Relaxed structures from a DFT study of interstitial Pt in BiSbTe3 (P2/m)

They can include metastable forms and reference structures, such as a clean host or a free molecule. Learned potentials proposed many of the starting structures, and made any amorphous part.

A periodic cell (Bi10PtSb10Te30, charge +4), relaxed in r2SCAN+rVV10:
51
Lattice="-7.5259 8.6777 0.0044 5.0161 4.3389 10.3884 2.5098 8.6777 -10.3928" pbc="T T T"
Te 2.482 8.724 -10.3
Sb 1.215 10.842 -8.305
Bi -2.489 13.107 -8.308
Te 0.115 13.05 -6.656
Te 0.031 8.658 -6.648
Te 3.694 10.863 -6.581
Te -3.811 15.205 -6.609
Te -1.184 6.488 -3.823
Te 2.477 8.696 -3.758
Te -1.202 10.826 -3.788
Te -1.229 15.131 -3.81
Te -5.132 12.975 -3.74
Te 2.424 13.035 -3.712
Sb 1.295 6.513 -2.097
Bi -2.415 8.624 -2.069
Sb -6.433 10.911 -2.051
Bi -2.526 12.922 -2.094
Sb 1.312 10.812 -2.03
Bi 4.979 13.103 -2.012
Sb 1.119 15.054 -2.033
Bi -2.492 17.24 -2.028
Te 0.024 8.623 -0.106
Te -3.762 10.805 -0.051
Te 0.032 13.078 -0.092
Te 0 4.336 -0.006
Te -3.764 6.544 0.044
Te 3.74 6.546 -0.032
Te 3.764 10.846 -0.007
Te 3.782 15.143 0.014
Te -0.034 17.286 0.082
Sb -1.231 10.821 1.666
Bi 2.51 4.225 2.021
Bi 2.544 8.588 1.992
Sb 6.216 10.884 2.024
Bi 2.489 13.124 2.012
Sb -1.117 15.318 2.032
Sb -1.096 6.449 2.05
Bi -5.11 8.73 2.056
Te -2.297 8.812 3.625
Te -2.332 12.83 3.626
Te 5.098 8.654 3.697
Te 1.069 10.844 3.734
Te 1.277 6.44 3.762
Te 1.231 15.235 3.804
Pt -1.255 10.845 5.191
Te 3.738 6.572 6.619
Te -3.58 10.847 6.647
Te -0.179 8.853 6.753
Te -0.219 12.872 6.761
Bi 2.499 8.79 8.352
Sb -1.28 10.872 8.718

A periodic cell (Bi10PtSb10Te30, charge +4, atomic moments summing to 1.3 μB), relaxed in r2SCAN+rVV10:
51
Lattice="-7.5259 8.6777 0.0044 5.0161 4.3389 10.3884 2.5098 8.6777 -10.3928" pbc="T T T"
Sb 1.251 10.992 -8.473
Bi -2.471 12.899 -8.483
Te 0.101 13.036 -6.739
Te 0.004 8.811 -6.646
Te 3.601 10.729 -6.631
Pt 2.716 8.126 -6.323
Te -3.564 14.659 -5.906
Te -5.035 13.152 -3.87
Te -1.194 6.556 -3.809
Te 2.428 8.734 -3.677
Te -1.199 10.897 -3.745
Te 2.381 13.063 -3.708
Te -1.085 15.186 -3.731
Bi 5.018 12.95 -2.202
Bi -2.492 8.696 -2.056
Bi -2.491 13.037 -2.072
Bi -2.416 17.375 -2.073
Sb 1.221 6.565 -2.027
Sb -6.359 10.689 -2.029
Sb 1.204 11.009 -1.876
Sb 1.302 15.248 -1.939
Te -0.016 4.363 0.003
Te -3.773 6.485 -0.031
Te 3.748 6.509 0.04
Te 0.021 8.665 -0.04
Te -3.774 10.806 0.033
Te 3.81 10.886 -0.022
Te -0.013 13.029 -0.025
Te 3.761 15.199 0.016
Te -0.016 17.369 0.038
Bi 2.543 4.472 1.926
Sb -1.244 6.546 1.981
Bi -5.096 8.73 1.957
Bi 2.455 8.728 2.028
Bi 2.406 12.982 1.96
Sb -1.315 10.841 2.078
Sb -1.255 15.298 2.118
Sb 6.239 11.001 2.262
Te 1.214 6.526 3.747
Te -2.5 8.647 3.688
Te -2.465 12.996 3.71
Te 1.227 15.124 3.74
Te 5.086 8.718 3.772
Te 1.172 10.855 3.778
Te 3.807 6.504 6.543
Te -3.718 10.817 6.544
Te -0.075 8.694 6.665
Te -0.11 12.983 6.672
Bi 2.549 8.711 8.297
Sb -1.22 10.8 8.368
Te 5.029 4.471 10.23

A periodic cell (Bi10PtSb10Te30, charge +2), relaxed in r2SCAN+rVV10:
51
Lattice="-7.5259 8.6777 0.0044 5.0161 4.3389 10.3884 2.5098 8.6777 -10.3928" pbc="T T T"
Sb 1.268 10.839 -8.492
Bi -2.434 13.04 -8.343
Te 0.139 8.734 -6.709
Te 3.735 10.802 -6.713
Te 0.156 12.948 -6.735
Te -3.719 15.277 -6.601
Pt -2.489 17.354 -5.21
Te -1.157 6.524 -3.807
Te 2.672 8.681 -3.783
Te -1.156 10.85 -3.775
Te -5.087 12.99 -3.736
Te 2.395 13.087 -3.69
Te -1.184 15.228 -3.703
Sb -6.27 10.776 -2.082
Bi -2.501 12.982 -2.077
Bi 4.986 12.989 -2.086
Sb 1.318 6.448 -2.038
Bi -2.419 8.677 -2.04
Sb 1.25 10.932 -1.984
Sb 1.288 15.198 -1.929
Bi -2.446 17.329 -1.862
Te -3.748 6.482 -0.08
Te 0.022 4.472 -0.016
Te 0.027 8.678 -0.019
Te -3.746 10.869 -0.026
Te 3.793 10.876 0.05
Te 0.027 12.878 -0.009
Te -3.732 15.159 0.003
Te 3.784 15.184 -0.014
Te 0.072 17.372 0.047
Bi -5.04 8.704 1.835
Sb 6.259 10.932 1.946
Sb -1.206 6.425 1.955
Bi 2.467 8.678 2.01
Sb -1.271 10.905 2.009
Bi 2.549 4.366 2.05
Bi 2.499 13.027 2.099
Sb -1.208 15.253 2.061
Te 1.207 6.498 3.75
Te 5.13 8.684 3.661
Te -2.39 13.038 3.714
Te -2.628 8.671 3.752
Te 1.202 10.826 3.781
Te 1.24 15.219 3.794
Te 3.826 6.468 6.564
Te -3.77 10.757 6.576
Te -0.094 8.627 6.684
Te -0.067 13.009 6.698
Bi 2.566 8.66 8.262
Sb -1.203 10.768 8.415
Te 4.988 4.322 10.312

A periodic cell (Bi10PtSb10Te30, charge +2, atomic moments summing to 1.4 μB), relaxed in r2SCAN+rVV10:
51
Lattice="-7.5259 8.6777 0.0044 5.0161 4.3389 10.3884 2.5098 8.6777 -10.3928" pbc="T T T"
Sb 1.269 10.804 -8.454
Bi -2.434 13.03 -8.338
Te 0.102 8.687 -6.711
Te 0.159 12.952 -6.727
Te 3.791 10.747 -6.642
Te -3.739 15.275 -6.646
Pt -2.485 17.355 -5.209
Te -1.157 6.516 -3.81
Te -1.158 10.871 -3.781
Te -1.234 15.284 -3.781
Te 2.588 8.69 -3.728
Te -5.108 13.003 -3.725
Te 2.397 13.081 -3.693
Bi -2.425 8.67 -2.067
Bi -2.532 12.998 -2.072
Bi 4.989 13.001 -2.084
Sb 1.277 6.46 -2.011
Sb -6.273 10.8 -2.048
Sb 1.241 10.908 -1.989
Sb 1.287 15.228 -1.965
Bi -2.474 17.352 -1.86
Te -3.734 6.487 -0.075
Te -3.722 10.881 -0.053
Te 0.035 4.386 -0.011
Te 0.024 8.679 -0.014
Te 3.779 10.865 0.048
Te 0.009 12.965 -0.016
Te -3.759 15.147 0.026
Te 3.785 15.186 -0.017
Te 0.065 17.371 0.029
Bi -5.004 8.681 1.835
Sb 6.252 10.898 1.949
Bi 2.577 4.356 2.042
Sb -1.196 6.448 1.961
Bi 2.472 8.683 2.04
Sb -1.237 10.897 1.984
Sb -1.206 15.232 2.023
Bi 2.473 13.031 2.078
Te -2.54 8.663 3.701
Te 5.123 8.672 3.666
Te -2.375 13.031 3.702
Te 1.206 6.482 3.753
Te 1.197 10.835 3.781
Te 1.238 15.222 3.779
Te 3.824 6.467 6.578
Te -3.743 10.76 6.62
Te -0.056 8.666 6.683
Te -0.061 13.021 6.693
Bi 2.589 8.66 8.282
Sb -1.189 10.795 8.409
Te -2.531 12.999 10.337

A periodic cell (Bi10PtSb10Te30, charge +1, atomic moments summing to 0.6 μB), relaxed in r2SCAN+rVV10 with forces of up to 0.12 eV/Å left:
51
Lattice="-7.5259 8.6777 0.0044 5.0161 4.3389 10.3884 2.5098 8.6777 -10.3928" pbc="T T T"
Sb 1.279 10.909 -8.44
Bi -2.487 12.954 -8.429
Te 0.117 13.02 -6.751
Te -0.059 8.87 -6.698
Te 3.703 10.823 -6.618
Te -3.153 15.143 -6.312
Pt 2.228 7.791 -6.071
Te -1.184 6.538 -3.792
Te -1.264 10.881 -3.795
Te -5.133 13.034 -3.744
Te 2.42 13.081 -3.718
Te -1.103 15.19 -3.722
Te 2.435 8.659 -3.597
Bi -2.481 8.696 -2.057
Bi -2.592 12.981 -2.095
Bi 5.049 12.96 -2.099
Sb 1.219 6.442 -1.985
Sb -6.314 10.782 -2.01
Sb 1.225 10.985 -1.969
Bi -2.445 17.333 -1.997
Sb 1.304 15.255 -1.939
Te 3.687 10.862 -0.093
Te -0.003 13.071 -0.063
Te 0.012 4.346 0.005
Te -3.761 6.513 -0.016
Te 3.769 6.522 0.001
Te 0.001 8.704 -0.034
Te -3.758 10.848 0.001
Te 3.792 15.204 -0.005
Te 0.021 17.378 0.015
Sb -1.206 6.541 1.938
Bi 2.311 12.99 1.906
Bi 2.485 8.692 1.982
Sb -1.255 10.871 1.966
Bi 2.495 4.354 2.07
Bi -4.979 8.679 2.061
Sb -1.297 15.28 2.058
Sb 6.235 11.01 2.167
Te -2.357 8.736 3.646
Te 5.062 8.692 3.719
Te 1.183 10.858 3.736
Te -2.426 13.006 3.703
Te 1.187 15.175 3.73
Te 1.209 6.529 3.753
Te 3.814 6.507 6.598
Te -3.714 10.826 6.594
Te -0.064 8.72 6.689
Te -0.097 13.028 6.68
Bi 2.538 8.688 8.325
Sb -1.257 10.854 8.398
Te 5.009 4.353 10.367

A periodic cell (Bi10PtSb10Te30, charge +3, atomic moments summing to 0.7 μB), relaxed in r2SCAN+rVV10:
51
Lattice="-7.5259 8.6777 0.0044 5.0161 4.3389 10.3884 2.5098 8.6777 -10.3928" pbc="T T T"
Te 2.497 8.71 -10.32
Sb 1.229 10.837 -8.315
Bi -2.504 13.09 -8.312
Te 0.044 8.648 -6.668
Te 0.104 13.037 -6.669
Te 3.709 10.871 -6.593
Te -3.805 15.206 -6.621
Te -1.199 6.477 -3.812
Te -1.207 10.826 -3.779
Te -1.218 15.141 -3.809
Te 2.462 8.703 -3.737
Te -5.125 12.991 -3.729
Te 2.429 13.035 -3.707
Sb 1.28 6.514 -2.085
Bi -2.439 8.614 -2.066
Bi -2.512 12.938 -2.087
Sb 1.296 10.828 -2.008
Sb -6.405 10.883 -2.041
Bi 4.996 13.089 -2.008
Sb 1.166 15.107 -2.048
Bi -2.478 17.257 -2.035
Te 0.013 8.641 -0.083
Te 0.017 13.058 -0.067
Te -0.001 4.335 -0.004
Te -3.76 6.535 0.044
Te 3.746 6.562 -0.017
Te -3.769 10.817 -0.048
Te 3.762 10.845 -0.007
Te 3.777 15.129 0.005
Te -0.014 17.306 0.056
Sb -1.245 10.857 1.699
Bi 2.503 4.266 1.991
Sb -1.126 6.473 2.038
Bi 2.529 8.602 1.993
Sb 6.232 10.864 1.996
Bi 2.477 13.111 2.023
Sb -1.165 15.262 2.039
Bi -5.086 8.739 2.057
Te -2.378 12.889 3.623
Te 1.256 6.455 3.75
Te 5.094 8.653 3.691
Te -2.324 8.796 3.658
Te 1.068 10.858 3.75
Te 1.217 15.224 3.799
Pt -1.255 10.845 5.19
Te 3.758 6.558 6.625
Te -3.577 10.834 6.631
Te -0.191 12.891 6.726
Te -0.136 8.798 6.76
Bi 2.511 8.746 8.387
Sb -1.265 10.837 8.684

A periodic cell (Bi10PtSb10Te30, charge +4), relaxed in r2SCAN+rVV10:
51
Lattice="-7.5259 8.6777 0.0044 5.0161 4.3389 10.3884 2.5098 8.6777 -10.3928" pbc="T T T"
Sb 1.268 10.94 -8.374
Bi -2.446 13.007 -8.333
Te 0.133 13.059 -6.66
Te -0.134 8.611 -6.613
Te 3.688 10.814 -6.575
Te -3.854 15.123 -6.636
Te -1.293 10.745 -3.809
Te -1.196 15.14 -3.795
Te -1.262 6.621 -3.744
Te 2.448 8.632 -3.73
Te 2.449 13.009 -3.728
Te -5.155 13.097 -3.682
Bi -2.576 12.997 -2.055
Bi 5.084 12.975 -2.081
Sb 1.248 15.076 -2.104
Bi -2.411 17.344 -2.105
Sb 1.325 6.579 -1.979
Sb 1.283 10.732 -2.001
Sb -6.349 10.941 -1.973
Bi -2.485 8.646 -1.768
Te 3.75 10.836 -0.104
Te -0.041 12.997 -0.064
Te -0.011 4.196 0.029
Te 3.75 6.503 -0.024
Te 3.806 15.228 -0.045
Te 0.012 17.45 0.017
Te -0.002 21.679 -0.01
Te -3.756 6.468 0.054
Te 0.084 8.696 0.053
Te -3.744 10.873 0.114
Bi 2.502 12.993 1.808
Sb -1.329 10.881 1.945
Sb -1.209 15.093 1.945
Bi -5.136 8.648 2.045
Sb 6.297 10.71 1.98
Bi 2.454 4.348 2.136
Sb -1.227 6.588 2.087
Bi 2.599 8.658 2.09
Te 5.184 8.556 3.686
Te -2.445 8.688 3.68
Te -2.404 13.014 3.694
Te 1.251 15.091 3.75
Te 1.245 6.568 3.829
Te 1.302 10.962 3.758
Pt 2.531 12.934 5.233
Te 3.841 6.547 6.608
Te -3.66 10.848 6.58
Te -0.104 8.654 6.656
Te 0.134 12.997 6.686
Bi 2.416 8.615 8.321
Sb -1.224 10.779 8.398

A periodic cell (Bi10PtSb10Te30, charge +3, atomic moments summing to 0.7 μB), relaxed in r2SCAN+rVV10:
51
Lattice="-7.5259 8.6777 0.0044 5.0161 4.3389 10.3884 2.5098 8.6777 -10.3928" pbc="T T T"
Sb 1.272 10.796 -8.461
Bi -2.415 13.021 -8.342
Te 0.122 8.713 -6.696
Te 3.777 10.756 -6.677
Te 0.167 12.93 -6.726
Te -3.705 15.287 -6.629
Pt -2.485 17.357 -5.21
Te -1.152 6.523 -3.823
Te 2.664 8.682 -3.766
Te -1.149 10.879 -3.779
Te -1.268 19.425 -3.788
Te -5.102 12.984 -3.739
Te 2.387 13.104 -3.698
Te -1.218 15.277 -3.745
Bi -2.407 8.673 -2.06
Sb -6.267 10.771 -2.083
Bi -2.536 12.993 -2.077
Bi 4.967 13.01 -2.082
Sb 1.298 6.437 -2.031
Sb 1.234 10.949 -1.989
Sb 1.283 15.237 -1.958
Bi -2.466 17.348 -1.82
Te -3.747 6.484 -0.105
Te 0.025 4.453 -0.017
Te 0.024 8.678 -0.016
Te -3.725 10.885 -0.048
Te 0.019 12.897 -0.01
Te -3.756 15.145 0.023
Te 3.786 15.185 -0.016
Te 0.079 17.377 0.043
Te 3.794 10.868 0.075
Bi -5.014 8.685 1.793
Sb 6.25 10.926 1.949
Bi 2.585 4.36 2.048
Sb -1.187 6.406 1.961
Bi 2.452 8.681 2.033
Sb -1.255 10.916 2.004
Bi 2.476 13.024 2.104
Sb -1.214 15.262 2.058
Te -2.616 8.669 3.736
Te 5.118 8.678 3.671
Te -2.378 13.046 3.715
Te 1.197 6.471 3.75
Te 1.192 10.826 3.798
Te 1.241 15.234 3.788
Te 3.821 6.454 6.567
Te -0.078 8.646 6.673
Te -0.06 13.013 6.69
Bi 2.587 8.663 8.256
Sb -1.189 10.771 8.413
Te 4.98 4.316 10.318

A periodic cell (Bi10PtSb10Te30, charge +2), relaxed in r2SCAN+rVV10 with forces of up to 0.20 eV/Å left:
51
Lattice="-7.5259 8.6777 0.0044 5.0161 4.3389 10.3884 2.5098 8.6777 -10.3928" pbc="T T T"
Te 2.435 8.633 -10.243
Sb 1.308 10.903 -8.347
Bi -2.574 13.003 -8.342
Te 0.053 13.053 -6.669
Te 0.121 8.753 -6.614
Te 3.741 10.861 -6.577
Te -3.79 15.222 -6.561
Te -1.208 6.48 -3.79
Te 2.43 8.622 -3.673
Te -1.154 10.808 -3.725
Te -4.945 13.01 -3.653
Te 2.435 13.226 -3.702
Te -1.182 15.209 -3.702
Bi -2.495 8.565 -2.055
Bi 4.931 13.084 -2.074
Sb 1.26 6.425 -1.995
Bi -2.356 13.024 -1.99
Bi -2.493 17.372 -1.996
Sb 1.207 10.619 -1.917
Sb -6.023 10.926 -1.911
Sb 1.21 15.248 -1.844
Te 0.101 8.679 -0.068
Te 0.017 4.316 0.025
Te -3.727 6.472 -0.009
Te -3.746 10.813 0.011
Te 3.796 10.868 0.035
Te -3.726 15.16 0.01
Te -0.022 17.396 0.038
Te 0.048 13 0.068
Te 3.76 15.224 0.07
Sb -1.386 6.439 1.987
Bi 2.587 8.735 2.009
Sb -1.22 15.077 1.993
Bi 2.491 4.331 2.057
Bi -5.001 8.69 2.053
Sb -1.152 10.823 2.081
Sb 6.364 11.054 2.091
Bi 2.556 13.042 2.055
Te 1.185 6.563 3.703
Te -2.419 8.628 3.705
Te -2.365 12.906 3.695
Te 5.088 8.551 3.818
Te 1.247 10.831 3.805
Te 1.229 15.172 3.787
Te 4.385 6.8 6.111
Pt 1.916 6.306 6.255
Te -3.714 10.89 6.637
Te -0.15 8.688 6.749
Te -0.037 13.043 6.736
Bi 2.51 8.48 8.182
Sb -1.328 10.853 8.417

A periodic cell (Bi10PtSb10Te30, charge +2, atomic moments summing to 1.3 μB), relaxed in r2SCAN+rVV10:
51
Lattice="-7.5259 8.6777 0.0044 5.0161 4.3389 10.3884 2.5098 8.6777 -10.3928" pbc="T T T"
Bi -2.548 13.017 -8.351
Sb 1.309 10.913 -8.293
Te 0.102 13.026 -6.669
Te 0.121 8.691 -6.639
Te 3.776 10.863 -6.585
Te -3.777 15.19 -6.57
Te -1.17 6.457 -3.807
Te 2.434 8.672 -3.673
Te -1.154 10.822 -3.74
Te -5.017 13.001 -3.662
Te 2.37 13.151 -3.698
Te -1.188 15.197 -3.702
Bi 4.998 13.126 -2.164
Bi -2.456 8.573 -2.09
Sb 1.275 6.45 -2.003
Bi -2.435 12.996 -2.022
Bi -2.503 17.387 -2.017
Sb 1.217 10.714 -1.903
Sb -6.102 10.881 -1.826
Sb 1.153 15.208 -1.823
Te 0.048 4.297 0.007
Te -3.714 6.487 0.015
Te -7.482 8.66 -0.022
Te 0.073 8.672 -0.041
Te -3.69 10.792 0.016
Te 3.823 10.899 -0.005
Te -3.717 15.182 0.005
Te -0.006 17.383 0.041
Te 0.023 12.987 0.064
Te 3.788 15.183 0.053
Bi 2.559 4.28 1.98
Sb -1.294 6.514 2.018
Bi -5.012 8.652 2.037
Bi 2.602 8.755 1.962
Sb -1.217 15.176 2.031
Sb -1.143 10.857 2.096
Sb 6.316 10.899 2.089
Bi 2.534 13.046 2.064
Te 1.274 6.522 3.649
Te -2.395 8.622 3.714
Te 5.146 8.69 3.711
Te -2.37 12.964 3.714
Te 1.262 10.818 3.817
Te 1.243 15.183 3.803
Pt 1.606 6.543 6.318
Te 4.194 6.493 6.396
Te -3.679 10.864 6.641
Te -0.162 8.561 6.704
Te -0.045 13.032 6.745
Bi 2.512 8.54 8.238
Sb -1.317 10.992 8.503

A periodic cell (Bi10PtSb10Te30, charge +1, atomic moments summing to 0.7 μB), relaxed in r2SCAN+rVV10:
51
Lattice="-7.5259 8.6777 0.0044 5.0161 4.3389 10.3884 2.5098 8.6777 -10.3928" pbc="T T T"
Te 2.485 8.692 -10.367
Sb 1.218 10.862 -8.365
Bi -2.568 13.031 -8.312
Te 0.008 8.678 -6.723
Te 3.677 10.856 -6.613
Te -0.003 12.901 -6.609
Te -3.844 15.213 -6.607
Te -1.242 10.829 -3.809
Te -1.235 15.213 -3.774
Te -1.203 6.514 -3.742
Te 2.405 8.601 -3.733
Te -5.082 12.928 -3.73
Te 2.402 13.129 -3.727
Sb 1.265 10.842 -2.199
Sb 1.29 6.396 -2.066
Bi -2.495 12.993 -2.059
Sb 1.287 15.299 -2.067
Bi -2.466 8.655 -1.968
Bi 5.019 13.025 -2.018
Bi -2.501 17.354 -1.996
Sb -6.247 10.828 -1.917
Te -0.024 4.346 0.036
Te -3.789 6.499 0.048
Te 3.739 6.523 0.032
Te -3.807 10.857 0.004
Te 3.743 10.859 0.016
Te -0.07 13.416 0.006
Te 3.73 15.206 0.005
Te -0.038 17.366 0.027
Te -0.009 8.303 0.06
Pt -0.08 10.859 0.057
Bi 2.449 4.357 2.032
Bi -5.064 8.702 2.04
Sb 6.222 10.895 1.99
Bi 2.413 13.059 2.003
Sb -1.329 6.422 2.13
Bi 2.459 8.704 2.059
Sb -1.331 15.315 2.138
Sb -1.273 10.876 2.377
Te 1.19 6.495 3.806
Te -2.47 8.572 3.797
Te 5.021 8.797 3.772
Te -2.477 13.127 3.812
Te 1.164 15.193 3.796
Te 1.225 10.879 3.882
Te 3.786 6.515 6.643
Te -0.053 8.813 6.668
Te -3.728 10.858 6.66
Te -0.07 13.039 6.774
Bi 2.522 8.68 8.35
Sb -1.266 10.861 8.435

A periodic cell (Bi10PtSb10Te30, charge +1, atomic moments summing to 0.7 μB), relaxed in r2SCAN+rVV10 with forces of up to 0.16 eV/Å left:
51
Lattice="-7.5259 8.6777 0.0044 5.0161 4.3389 10.3884 2.5098 8.6777 -10.3928" pbc="T T T"
Sb 1.225 10.813 -8.519
Bi -2.486 13.111 -8.319
Te 0.141 12.988 -6.785
Te 0.066 8.709 -6.741
Te 3.7 10.905 -6.586
Te -3.801 15.234 -6.601
Te -1.16 6.534 -3.798
Te -1.191 10.879 -3.807
Te -1.23 15.176 -3.779
Te 2.416 8.712 -3.718
Te -5.099 13.009 -3.743
Te 2.435 13.053 -3.699
Sb -6.237 10.818 -2.092
Bi -2.523 12.993 -2.074
Sb 1.228 6.555 -2.004
Bi -2.42 8.71 -2.039
Sb 1.265 10.889 -2.025
Bi 5.046 13.073 -1.992
Sb 1.215 15.134 -1.991
Bi -2.545 17.31 -2.022
Te 0.033 8.661 -0.065
Te -3.765 10.849 -0.057
Te 0.006 13.047 -0.06
Te 0.041 4.332 -0.026
Te -3.745 6.518 -0.04
Te 3.769 6.538 -0.013
Te -7.477 8.683 -0.009
Te 3.771 10.87 -0.024
Te 3.766 15.213 -0.02
Te 0.005 17.39 -0.013
Sb -1.16 6.404 1.763
Sb -1.169 15.372 1.832
Bi 2.508 8.73 2.039
Sb 6.308 10.942 1.975
Bi 2.436 13.03 2.001
Bi 2.539 4.344 2.065
Bi -4.921 8.768 2.124
Sb -1.377 10.854 2.264
Te 5.136 8.713 3.641
Te 1.188 6.516 3.694
Te 1.205 15.229 3.711
Te -2.312 8.381 3.832
Te 1.217 10.871 3.807
Te -2.417 13.2 3.763
Pt -3.531 10.722 3.962
Te 3.793 6.515 6.583
Te -0.037 13.027 6.649
Te -0.033 8.712 6.66
Te -3.683 10.85 6.676
Bi 2.544 8.702 8.308
Sb -1.154 10.856 8.309

A periodic cell (Bi10PtSb10Te30), relaxed in r2SCAN+rVV10:
51
Lattice="-7.5259 8.6777 0.0044 5.0161 4.3389 10.3884 2.5098 8.6777 -10.3928" pbc="T T T"
Te 2.477 8.719 -10.359
Sb 1.291 10.838 -8.419
Bi -2.488 13.078 -8.373
Te 0.095 8.682 -6.721
Te 0.082 13.068 -6.692
Te 3.686 10.869 -6.633
Te -3.821 15.2 -6.634
Te -1.199 6.471 -3.837
Te -1.215 10.828 -3.82
Te 2.433 8.684 -3.693
Te 2.399 13.03 -3.683
Te -1.195 15.19 -3.74
Te -5.149 13.063 -3.646
Bi -2.617 8.611 -2.167
Bi -2.517 12.968 -2.105
Bi 5.022 12.988 -2.088
Sb 1.215 10.796 -2.019
Bi -2.448 17.372 -2.046
Sb 1.271 6.557 -1.922
Sb 1.196 15.074 -1.855
Sb -6.352 10.953 -1.812
Te -0.031 4.385 -0.024
Te -3.763 6.55 0.016
Te -0.053 8.707 -0.049
Te -3.766 10.863 -0.013
Te 3.759 10.868 -0.03
Te -0.004 13.017 -0.029
Te -3.755 15.19 -0.021
Te 3.776 15.199 -0.03
Te -0.008 17.361 0.016
Bi 2.481 8.665 1.928
Sb -1.208 15.269 1.94
Bi 2.496 4.351 2.028
Sb -1.289 6.551 2.018
Bi -5.087 8.69 1.994
Sb -1.332 10.87 2.006
Sb 6.27 10.856 1.972
Bi 2.54 13.082 1.964
Te 5.087 8.681 3.641
Te 1.237 6.535 3.729
Te -2.446 8.697 3.677
Te 1.187 10.888 3.651
Te -2.461 13.009 3.68
Te 1.245 15.24 3.712
Pt 0.967 11.001 6.403
Te -3.728 10.845 6.542
Te -0.213 13.354 6.486
Te -0.073 8.506 6.598
Te 3.83 6.53 6.661
Sb -1.126 10.878 8.083
Bi 2.487 8.69 8.302

A periodic cell (Bi10PtSb10Te30), relaxed in r2SCAN+rVV10 with forces of up to 0.11 eV/Å left:
51
Lattice="-7.5259 8.6777 0.0044 5.0161 4.3389 10.3884 2.5098 8.6777 -10.3928" pbc="T T T"
Sb 1.269 10.901 -8.463
Bi -2.517 13.019 -8.307
Te 0.109 8.756 -6.767
Te 0.13 13.081 -6.752
Te 3.688 10.885 -6.654
Te -3.819 15.217 -6.629
Te -1.36 6.584 -3.776
Te -5.128 12.949 -3.772
Te -1.247 15.196 -3.779
Te 2.396 8.775 -3.726
Te -1.103 10.85 -3.699
Te 2.41 13.075 -3.713
Bi 5 13.029 -2.06
Bi -2.51 17.36 -2.063
Sb 1.164 6.567 -2.018
Bi -2.567 8.678 -2.004
Sb -6.335 10.787 -2.045
Sb 1.27 10.878 -1.999
Bi -2.522 13.006 -2.049
Sb 1.207 15.221 -1.998
Te -0.019 4.403 -0.076
Te 3.631 6.529 -0.127
Te 0.022 8.665 -0.108
Te -0.01 0.042 -0.023
Te -3.785 6.515 0.002
Te -3.81 10.892 -0.005
Te 3.809 10.871 -0.003
Te -0.024 13.092 0.038
Te 3.73 15.207 -0.035
Te -0.043 17.364 -0.017
Sb -1.247 6.536 1.931
Sb -1.37 15.17 1.908
Bi 2.45 4.351 1.971
Bi -5.077 8.703 2.036
Bi 2.431 8.683 1.967
Sb -1.34 10.842 2.015
Sb 6.243 10.921 1.967
Bi 2.495 13.011 1.964
Te -2.459 12.957 3.646
Te 1.202 6.536 3.731
Te -2.457 8.662 3.679
Te 1.156 10.855 3.704
Te 4.88 9.075 3.823
Te 1.749 15.127 4.018
Pt -0.538 16.287 4.064
Te 3.785 6.533 6.581
Te -3.746 10.865 6.6
Te -0.142 8.712 6.67
Te -0.122 13.018 6.679
Bi 2.478 8.703 8.324
Sb -1.319 10.814 8.376

A periodic cell (Bi10PtSb10Te30), relaxed in r2SCAN+rVV10:
51
Lattice="-7.5259 8.6777 0.0044 5.0161 4.3389 10.3884 2.5098 8.6777 -10.3928" pbc="T T T"
Sb 1.314 10.864 -8.362
Bi -2.507 13.01 -8.37
Te 0.133 8.677 -6.668
Te 0.086 13.019 -6.701
Te 3.77 10.862 -6.598
Te -3.774 15.198 -6.592
Te -1.182 6.471 -3.791
Te 2.422 8.693 -3.657
Te -1.161 10.814 -3.725
Te 2.339 13.074 -3.7
Te -1.203 15.188 -3.724
Te -5.035 13.006 -3.637
Bi 5.047 13.137 -2.21
Sb 1.266 6.465 -1.978
Bi -2.459 8.594 -2.047
Bi -2.445 12.993 -2.022
Bi -2.495 17.375 -2.02
Sb 1.237 10.767 -1.867
Sb 1.191 15.179 -1.911
Sb -6.115 10.861 -1.764
Te 0.029 4.344 0.033
Te -3.734 6.485 0.014
Te -7.501 8.707 0.022
Te 0.06 8.659 -0.003
Te -3.676 10.82 0.038
Te 3.82 10.894 -0.002
Te 0.029 13.007 0.047
Te -3.721 15.189 0.011
Te 0.007 17.37 0.02
Te 3.786 15.185 0.05
Bi 2.528 4.324 2.026
Sb -1.287 6.491 1.988
Bi -5.013 8.663 2.012
Bi 2.599 8.755 1.962
Sb 6.337 10.87 2.046
Bi 2.548 13.051 2.046
Sb -1.205 15.176 2.02
Sb -1.147 10.838 2.091
Te 1.243 6.551 3.677
Te -2.396 8.645 3.692
Te 5.165 8.694 3.688
Te -2.357 12.98 3.707
Te 1.273 10.838 3.811
Te 1.248 15.187 3.788
Pt 1.585 6.496 6.385
Te 4.191 6.469 6.48
Te -3.674 10.84 6.629
Te -0.178 8.658 6.7
Te -0.055 13.043 6.79
Bi 2.522 8.515 8.201
Sb -1.291 10.884 8.495
